Compound  Space group  Functional  Zero-point shift of the gap, with r2SCAN's phonons [meV]  Shift of the gap at 300 K from the static crystal's, with r2SCAN's phonons [meV]  Change of the gap with temperature near 300 K, with r2SCAN's phonons [meV/K]
antiperovskite lithium oxide bromide  No. 221  r²SCAN's harmonic phonons, and in part a learned potential's expansion of a structure that it relaxed and DFT didn't  -393  -482  -0.579